2H-SiC / SevenNet-l3i5 (machine-learned potential) / v$_t$ (polycrystal) 6.223 km/s / Debye temperature from elastic constants 940.6 K; vs lab value: SiC (phase not stated): transverse speed of sound = 7485 m/s (ceramic), Debye temperature = 1200 K (298 K)
HfZr2N3 (Cmmm) / PET-OMat-S (machine-learned potential) / v$_t$ (polycrystal) 3.760 km/s / Debye temperature from elastic constants 544.6 K